tetragonal TiFe3Rh4 intermetallic (P4/mmm); r²SCAN; wavelength (dip in reflectance) 390 nm; reflectance (dip in reflectance) 59 %
Sr2Pd4GaAs3 (P-4m2); r²SCAN; wavelength (dip in reflectance) 410 nm; reflectance (dip in reflectance) 23 %